Computed values

According to SevenNet-l3i5 (machine-learned potential), CdHgS$_4$Zn$_2$ [P3m1] (P3m1 order with 30% unlike pairs) has an elastic stiffness constant C$_{44}$ of 16.16 GPa, a largest normal-mode wavenumber at the simulation cell's Brillouin-zone center of 311.4 cm⁻¹, a total energy minus that of the P3m1 configuration in which 20% of pairs are unlike of 1.222 meV per atom, a Poisson's ratio (Hill) of 0.356, a polycrystalline longitudinal elastic wave velocity v$_l$ of 4.053 km s⁻¹ and a transverse wave speed c$_T$ in a polycrystalline solid of 1.918 km s⁻¹.

At the MACE-MPA-0 (machine-learned potential) level, Cr$_3$N$_4$W [P$\bar{6}$m2] shows an elastic stiffness constant C$_{44}$ of 119.6 GPa, a Poisson's ratio (Hill) of 0.295, a polycrystalline longitudinal elastic wave velocity v$_l$ of 7.013 km s⁻¹, a transverse wave speed c$_T$ in a polycrystalline solid of 3.780 km s⁻¹ and a Debye temperature (elastic) of 607.3 K.

According to PET-OMat-S+D3(BJ) (machine-learned potential), ordered In$_{0.5}$Ga$_{0.5}$N [P3m1] has an elastic stiffness constant C$_{44}$ of 65.06 GPa, a Poisson's ratio (Hill) of 0.273, a Vickers hardness (empirical model) of 11.57 GPa, a polycrystalline longitudinal elastic wave velocity v$_l$ of 6.153 km s⁻¹, a transverse wave speed c$_T$ in a polycrystalline solid of 3.438 km s⁻¹ and a Debye temperature (elastic) of 477.2 K.

According to GGA-PBE, LiNaSc$_2$Se$_4$ [P4/mmm] has an elastic stiffness constant C$_{44}$ of 30.03 GPa.

At the PET-OMat-S (machine-learned potential) level, InN$_7$Sc$_6$ [R$\bar{3}$m] shows an elastic stiffness constant C$_{44}$ of 114.8 GPa, a Poisson's ratio (Hill) of 0.221, a polycrystalline longitudinal elastic wave velocity v$_l$ of 8.669 km s⁻¹, a transverse wave speed c$_T$ in a polycrystalline solid of 5.189 km s⁻¹ and a Debye temperature (elastic) of 752.1 K.

At the PET-OMat-S (machine-learned potential) level, CaFe$_4$MgO$_8$ [R3m] shows an elastic stiffness constant C$_{44}$ of 63.14 GPa, a Poisson's ratio (Hill) of 0.293, a polycrystalline longitudinal elastic wave velocity v$_l$ of 7.460 km s⁻¹, a transverse wave speed c$_T$ in a polycrystalline solid of 4.036 km s⁻¹ and a Debye temperature (elastic) of 589.1 K.

At the RPBE level, B2 HfRu [Pm-3m] shows an elastic stiffness constant C$_{44}$ of 77.29 GPa, a Poisson's ratio (Hill) of 0.285, a polycrystalline longitudinal elastic wave velocity v$_l$ of 4.837 km s⁻¹, a transverse wave speed c$_T$ in a polycrystalline solid of 2.652 km s⁻¹ and a Debye temperature (elastic) of 339.4 K.

At the PET-MAD-S 1.6 (machine-learned potential) level, HfMo$_2$N$_3$ [P$\bar{6}$m2] shows an elastic stiffness constant C$_{44}$ of 223.4 GPa, a Poisson's ratio (Hill) of 0.258, a polycrystalline longitudinal elastic wave velocity v$_l$ of 6.910 km s⁻¹, a transverse wave speed c$_T$ in a polycrystalline solid of 3.949 km s⁻¹ and a Debye temperature (elastic) of 594.1 K.